Task: estimate the r2SCAN+rVV10 with HSE06 band edges result for fluorite CaF₂(111) on a tetragonal Ca₄As₂O(001) substrate.
Answer: valence band lineup (CaF₂ measured from Ca₄As₂O) -6.32 eV and conduction band lineup (CaF₂ measured from Ca₄As₂O) 1.32 eV

Q: What does r2SCAN+rVV10 give for the tetragonal ZrH₂(112)/α-SnWO₄(010) interface (remark: this method failed a lab check: work of separation)?
A: The work of separation (WoS) is 1.36 J m-2.

Q: What does HSE06 + SOC give for the interface of GaAs with InGaAs (In fraction 0.5), strained to In₀.₁₈₇₅Ga₀.₈₁₂₅As (001)?
A: The conduction band lineup (In₀.₅Ga₀.₅As measured from GaAs) is -0.295 eV, the valence band lineup (GaAs measured from In₀.₅Ga₀.₅As) is -0.0627 eV, the calculated band gap of GaAs is 1.10 eV and the calculated band gap of In₀.₅Ga₀.₅As is 0.742 eV.

Task: estimate the r2SCAN+rVV10 result for the cubic MgPd(100)/tetragonal BiOBr(001) interface (remark: this method failed a lab check: work of separation).
Answer: work of separation (WoS) 0.690 J m-2

Task: estimate the r2SCAN+rVV10 result for the cubic ZnSe(110)/cubic Cs₂PtCl₆(110) interface.
Answer: work of separation (WoS) 0.197 J m-2, shortest distance across the interface 2.55 Å and interfacial dipole -0.0764 eV

Task: estimate the r2SCAN+rVV10 result for the monoclinic As₂S₃(010)/cubic InP(110) interface.
Answer: work of separation (WoS) 0.383 J m-2, shortest distance across the interface 2.89 Å and interfacial dipole -0.314 eV

Q: What does r2SCAN+rVV10 give for the cubic RhSi(100)/cubic NbC(100) interface?
A: The work of separation (WoS) is 2.60 J m-2, the shortest distance across the interface is 2.07 Å and the V_CPD is 0.979 eV.

Task: estimate the r2SCAN+rVV10 result for the monoclinic Pd₅B₂(100)/hexagonal LiO(112̄0) interface (remark: this method failed a lab check: work of separation).
Answer: work of separation (WoS) 1.41 J m-2

Task: estimate the r²SCAN result for orthorhombic Sc₃MnC₄ in Immm, No. 71.
Answer: net magnetic moment μ 0.00 μB/atom

Task: estimate the r2SCAN+rVV10 with HSE06 band edges result for hexagonal Co(101̄0) deposited on orthorhombic Sb₂Se₃(101) (remark: this method failed a lab check: a barrier's change between two metals on one substrate).
Answer: n-type barrier height 0.796 eV and p-type barrier height 0.545 eV

Task: estimate the r²SCAN result for NiSi₂ in contact with BeTe(110).
Answer: specific interfacial energy 1.07 J m-2

Task: estimate the r2SCAN+rVV10 result for the stannite Ag₂ZnSnS₄(001)/orthorhombic BaTiO₃(100) interface.
Answer: work of separation (WoS) 0.822 J m-2, shortest distance across the interface 2.52 Å and interfacial dipole -0.0801 eV

Q: What does r2SCAN+rVV10 give for Fm-3m Cu(111) on Pmn21 Ag3PS4(100), fit 2 (remark: this method failed a lab check: work of separation)?
A: The work of separation (WoS) is 1.29 J m-2.

Task: estimate the r2SCAN+rVV10 with HSE06 band edges result for Fm-3m BaO(100) on Pm-3m CsPbCl3(100).
Answer: valence band lineup (BaO measured from CsPbCl₃) -1.57 eV and conduction band lineup (BaO measured from CsPbCl₃) 0.104 eV

Q: What does r2SCAN+rVV10 give for the C40 TaGe₂(0001)/hexagonal KSnAs(101̄0) interface (remark: this method failed a lab check: work of separation)?
A: The work of separation (WoS) is 1.07 J m-2.

Task: estimate the r2SCAN+rVV10 with HSE06 band edges result for monoclinic Bi₂Se₃O₁₀(110) on a cubic SiGe(110) substrate.
Answer: valence band lineup (Bi₂Se₃O₁₀ measured from SiGe) -3.11 eV and conduction band lineup (Bi₂Se₃O₁₀ measured from SiGe) 0.573 eV

Task: estimate the r2SCAN+rVV10 result for the fcc Au(111)/tetragonal K₂PtCl₄(001) interface.
Answer: shortest distance across the interface 3.19 Å and interfacial dipole 1.48 eV

Q: What does HSE06 with r2SCAN's spin-orbit shift give for a vertical MoTe₂/Bi₂Te₃ heterostructure of monolayers (remark: unreliable, as it has next to no gap)?
A: The calculated band gap of MoTe₂ is 1.37 eV.

Task: estimate the r2SCAN+rVV10 with HSE06 band edges result for rhombohedral SrZrN₂(101̄4) on a cubic ZnSe(110) substrate.
Answer: valence band lineup (SrZrN₂ measured from ZnSe) 0.614 eV and conduction band lineup (SrZrN₂ measured from ZnSe) -0.581 eV

Q: What does r2SCAN+rVV10 give for the cubic NaF(100)/hexagonal BN(0001) interface, lattice match 2?
A: The work of separation (WoS) is 0.285 J m-2, the shortest distance across the interface is 2.98 Å and the interfacial dipole is -0.246 eV.

Task: estimate the r2SCAN+rVV10 result for the anti-ThCr2Si2-type Gd₂BiO₂(001)/scheelite-type SrZnF₄(001) interface.
Answer: shortest distance across the interface 2.29 Å and interfacial dipole -0.403 eV

Task: estimate the r²SCAN result for Er₃Si₅ in contact with CdS(0001).
Answer: specific interfacial energy -1.50 J m-2

Task: estimate the r2SCAN+rVV10 result for the hexagonal Ta₄AlC₃(0001)/rhombohedral AlF₃(0001) interface (remark: this method failed a lab check: work of separation).
Answer: work of separation (WoS) 1.76 J m-2

Task: estimate the r2SCAN+rVV10 with HSE06 band edges result for trigonal SnS₂(0001) on a rhombohedral RbPrSe₂(101̄4) substrate (remark: 4f levels left out).
Answer: valence band lineup (SnS₂ measured from RbPrSe₂) -1.77 eV and conduction band lineup (SnS₂ measured from RbPrSe₂) -2.00 eV